Q: What does r2SCAN+SOC give for the (101) face of SnIn2Rh2 (P4/mbm) (thickness t = 11.4 Å) (remark: doubtful: it includes the strain energy of another functional's geometry)?
A: The surface energy σ is 1.1 J m⁻².

Q: What does PBEsol give for the (11-20) face of Ga3InLa4 (R-3m) (thickness t = 8.0 Å) (remark: doubtful: the cell's symmetry or starting geometry may have kept it from a lower structure)?
A: The surface energy σ is 1.0 J m⁻².

Task: estimate the PET-OMat-S (machine-learned potential) result for the (110) face of tetratantalum hafnium pentacarbide (I4/m) (thickness t = 10.0 Å).
Answer: surface energy σ 2.2 J m⁻²

Task: estimate the r2SCAN result for the (001) face of HfSeTe (F-43m) (thickness t = 10.9 Å).
Answer: surface energy σ 0.4 J m⁻²